Fe on Mo's site beside a vacancy of Se in free-standing monolayer 2H-MoSe2; DFT-HSE06 (remark: such sites, shapes and spins missed their lab check); distance from the Fe atom to its nearest neighbour, Se (charge +1): 2.42 Å; Bader charge of the Fe atom (charge +1): 0.74 e; distance from the Fe atom to its nearest neighbour, Se (charge 0): 2.38 Å; Bader charge of the Fe atom (charge 0): 0.74 e; distance from the Fe atom to its nearest neighbour, Se (charge -1): 2.38 Å; Bader charge of the Fe atom (charge -1): 0.74 e